DFT results

r2SCAN predicts that Mn$_2$SbTe (P$\bar{6}$m2) has a ρ$_{calc}$ of 6.37 g/cm^3, a cohesive energy of 3.13 eV/atom and a N(E$_F$) of 0.32 per eV per atom.
r2SCAN predicts that Ta$_5$NbMn$_6$C$_2$ (I4$_1$md) has a ρ$_{calc}$ of 11.42 g/cm^3, a decomposition energy (negative if stable) of 15 meV/atom, a cohesive energy of 6.08 eV/atom and a N(E$_F$) of 0.37 per eV per atom.
r2SCAN predicts that MnFeSi (P$\bar{6}$2m) has a ρ$_{calc}$ of 6.37 g/cm^3, a decomposition energy (negative if stable) of 12 meV/atom, a cohesive energy of 4.53 eV/atom and a N(E$_F$) of 0.52 per eV per atom.
r2SCAN+rVV10 predicts that CsFeTe2 (C2/m) has a ρ$_{calc}$ of 5.07 g/cm^3 and a cohesive energy of 3.35 eV/atom.
PBE predicts that Fe$_2$Be (I4/mcm) has a ρ$_{calc}$ of 6.71 g/cm^3, a decomposition energy (negative if stable) of 29 meV/atom, a cohesive energy of 4.63 eV/atom and a N(E$_F$) of 0.73 per eV per atom.
r2SCAN+U+rVV10 gives Cs$_2$NiMnCl$_6$ (P$\bar{3}$m1) a ρ$_{calc}$ of 3.66 g/cm^3 and a decomposition energy (negative if stable) of 3 meV/atom.
r2SCAN predicts that CaNi5Si3 (Cm) has a ρ$_{calc}$ of 5.44 g/cm^3, a decomposition energy (negative if stable) of 236 meV/atom, a cohesive energy of 4.74 eV/atom and a N(E$_F$) of 0.51 per eV per atom.
r2SCAN gives Cs$_2$CuFeCl$_6$ (I4/mmm) a ρ$_{calc}$ of 3.85 g/cm^3 and a cohesive energy of 3.30 eV/atom.